First-principles data

GeSb4S7 (P-3m1) by DFT (LDA) (remark: doubtful) => hole effective mass (harmonic mean over directions) 0.774 m0
MgCd2Zn3Te6 (Pmm2) by DFT-PBEsol => hole effective mass (harmonic mean over directions) 0.227 m0, arithmetic mean of the Voigt and Reuss shear moduli 17.35 GPa, aggregate Young's modulus Y (VRH) 46.06 GPa, Poisson's ratio (Hill) 0.327, speed of sound (longitudinal, polycrystalline) 3.524 km/s
KRhSe2 (R-3m), -1% uniaxial strain along [0001] by DFT-r2SCAN => hole effective mass (harmonic mean over directions) 1.228 m0, strain-induced change in total energy 0.493 meV atom⁻¹, σ_uniaxial (tensile > 0) -0.594 GPa
YInSe3 (R3m) by SG4 => hole effective mass (harmonic mean over directions) 0.451 m0
Cu2ZnSiS4 (Pmn2_1), ε_[010] = +4.5%, uniaxial by DFT-r2SCAN => hole effective mass (harmonic mean over directions) 0.941 m0, strain-induced change in total energy 10.65 meV atom⁻¹, σ_uniaxial (tensile > 0) 4.348 GPa
Al2TeO6 (P-31m), +1.5% equibiaxial strain in (11-20) by DFT-PBEsol => hole effective mass (harmonic mean over directions) 0.803 m0, strain-induced change in total energy 5.715 meV atom⁻¹, average in-plane stress (tensile positive) 6.668 GPa
PbCuF4 (C2/m) by optPBE-vdW (remark: doubtful) => hole effective mass (harmonic mean over directions) 2.182 m0
Mg3Cd4Se7 (R3m), lattice parameters set to Mg3Zn4Se7 values by HLE16 => hole effective mass (harmonic mean over directions) 0.635 m0